First-principles data

At the r2SCAN level, an O atom (neighbours In at 2.15 Å (which has 6 O), In at 2.22 Å (6 O), Zn at 2.26 Å (3 O), In at 2.45 Å (5 O), In at 2.46 Å (6 O); 2.69 Å from the defect) at an O vacancy holding one H (charge 0; as H on metal; the missing O was bonded to 1 In and 2 Zn; nearest metals Zn at 1.3 Å, Zn at 2.1 Å, In at 2.1 Å, Ga at 3.1 Å and Zn at 3.7 Å) in low-density non-crystalline InGaZnO4 (mass density 5.53 g/cm³) (remark: not checked against measurements; a learned potential made the glass; it may ionize in a larger cell; this form is never the stable one in HSE06) shows a ¹⁷O isotropic hfcc of -144 MHz, a principal value of A(¹⁷O) with the smallest magnitude of -128 MHz, an intermediate-magnitude ¹⁷O A-tensor principal component of -129 MHz and a largest-magnitude ¹⁷O A-tensor principal component of -174 MHz.